Formula, Space group, Method, Result
SrMg₄Ag, No. 51, r²SCAN, "unscreened Drude plasma frequency ħω_p 4.67 eV; minimum principal-axis bare plasma energy ħω_p,min 3.36 eV; lowest plasmon frequency 9.40 eV; plasmonic figure of merit −ε′/ε″ at 633 nm 0.89; solar energy absorption of an opaque layer 24 %; light transmittance τ_v of a 10 nm layer 27 %"
BaSr₂Pt₂, No. 127, r²SCAN, density of states at the Fermi energy including spin-orbit interaction 0.20 per eV per atom
CsTlTcBr₆, No. 5, r2SCAN+rVV10, enthalpy of formation -0.96 eV per atom
CeHgV₂O₈, No. 119, r²SCAN, hole eff. mass (ab plane) 5.7 m0; c-axis hole effective mass 9.3 m0